Simulation summary

When an In atom (bonded to 5 O; 3.66 Å from the defect) at an O vacancy holding one H (charge +1; as H on metal; the missing O was bonded to 3 Ga and 1 Zn; nearest metals Ga at 2.1 Å, Zn at 2.2 Å, Ga at 2.4 Å, Ga at 2.5 Å and Ga at 3.1 Å) in InGaZnO4 (amorphous, low density, 5.53 g/cm³) is calculated with r2SCAN (remark: not checked against measurements; a learned potential made the glass; the structure isn't a minimum in HSE06; without the cell's charged background, about 0.2 eV higher per unit of positive charge; with the core hole its sign may differ), the initial-state In 1s core-level binding energy shift relative to the In average in the defect-free film is 0.34 eV and the initial-state In 1s core-level binding energy shift relative to the same atom in the defect-free structure is 0.43 eV. We ran r2SCAN on an In atom (bonded to 5 O; to 4 O without the defect; 3.37 Å from the defect) at an O vacancy (charge +2; the missing O was bonded to 3 In and 1 Zn; nearest metals In at 2.4 Å, Zn at 2.5 Å, In at 2.6 Å, In at 2.6 Å and In at 3.4 Å) in amorphous In-Ga-Zn oxide (In:Ga:Zn = 2:1:1) (remark: not checked against measurements; a learned potential made the glass; without the cell's charged background, about 0.2 eV higher per unit of positive charge; with the core hole its sign may differ) and found that its initial-state In 1s core-level binding energy shift relative to the In average in the defect-free film is 0.07 eV and its initial-state In 1s core-level binding energy shift relative to the same atom in the defect-free structure is 0.15 eV. We ran r2SCAN on an In atom (bonded to 5 O; to 6 O without the defect; 2.28 Å from the defect) at an O vacancy (charge +2; the missing O was bonded to 4 In; nearest metals In at 2.3 Å, In at 2.3 Å, In at 2.5 Å, In at 2.6 Å and Ga at 3.7 Å) in amorphous In-Ga-Zn-O (In:Ga:Zn = 4:1:1) (remark: not checked against measurements; a learned potential made the glass; without the cell's charged background, about 0.2 eV higher per unit of positive charge; with the core hole its sign may differ) and found that its initial-state In 1s core-level binding energy shift relative to the In average in the defect-free film is 0.52 eV and its initial-state In 1s core-level binding energy shift relative to the same atom in the defect-free structure is 0.67 eV. When an In atom (bonded to 5 O; 2.26 Å from the defect) at an O vacancy (charge +2; the missing O was bonded to 4 In; nearest metals In at 2.1 Å, In at 2.3 Å, In at 2.6 Å, In at 2.7 Å and Zn at 3.0 Å) in amorphous InZnO_x (In/Zn = 1/1) is calculated with r2SCAN (remark: not checked against measurements; a learned potential made the glass; includes a lasting rearrangement of the glass; without the cell's charged background, about 0.2 eV higher per unit of positive charge; with the core hole its sign may differ), the initial-state In 1s core-level binding energy shift relative to the In average in the defect-free film is -0.02 eV and the initial-state In 1s core-level binding energy shift relative to the same atom in the defect-free structure is -0.28 eV.